Simulation summary

Q: What does MGGAC give for Ge₂HgNi₈Zn₅ [#65]?
A: The density of states within about 0.4 eV of the Fermi level is 0.469 states/eV per atom.

Task: estimate the r2SCAN+rVV10 result for NbPt₂S₈Ti [#12].
Answer: density of states within about 0.4 eV of the Fermi level 0.285 states/eV per atom

Q: What does TM give for AuCoNi₈Sn₂ [#156]?
A: The density of states within about 0.4 eV of the Fermi level is 1.008 states/eV per atom, the spin polarisation near the Fermi level is -24.07 % and the largest spin moment on one atom is 1.780 μB.

Task: estimate the HSE result for Lu₂Pd₆Sc₃Y [#71] (uniaxial strain ∥ [001]: +1%, transverse dimensions constant).
Answer: density of states within about 0.4 eV of the Fermi level 0.506 states/eV per atom, energy relative to the unstrained cell 0.948 meV/atom and uniaxial stress, positive in tension 1.500 GPa

Q: What does r²SCAN give for Y3Pd2Al7 [R-3m]?
A: The density of states within about 0.4 eV of the Fermi level is 0.447 states/eV per atom.

Task: estimate the MS-PBEl result for Cu₅MgS₅Se [#156] ((0001) plane strained biaxially by +1.5%, remaining dimensions unchanged).
Answer: density of states within about 0.4 eV of the Fermi level 0.717 states/eV per atom, energy relative to the unstrained cell 2.664 meV/atom and mean in-plane stress, positive in tension 2.408 GPa

Task: estimate the HSE06+D3(BJ) result for C10H4Sb2S2 [P21/c].
Answer: density of states within about 0.4 eV of the Fermi level 0.060 states/eV per atom

Q: What does WC give for Bi₆LaY₅ [#12] (-1.6% uniaxial strain parallel to [100])?
A: The density of states within about 0.4 eV of the Fermi level is 0.180 states/eV per atom.

Q: What does r²SCAN give for BaNi4InO7 [F-43m]?
A: The density of states within about 0.4 eV of the Fermi level is 0.527 states/eV per atom, the spin polarisation near the Fermi level is -99.94 % and the largest spin moment on one atom is 1.691 μB.

Task: estimate the LDA result for NbO₄V [#35] (120° spin spiral).
Answer: density of states within about 0.4 eV of the Fermi level 0.642 states/eV per atom, largest spin moment on one atom 1.108 μB and energy relative to the parallel start 42.89 meV per V atom

Task: estimate the HSE06+D3(BJ) result for MoNbSe₄ [#38].
Answer: density of states within about 0.4 eV of the Fermi level 0.335 states/eV per atom

Task: estimate the HSE result for CrPd₈ [#139] (FM state).
Answer: density of states within about 0.4 eV of the Fermi level 0.705 states/eV per atom, spin polarisation near the Fermi level 55.86 % and largest spin moment on one atom 3.569 μB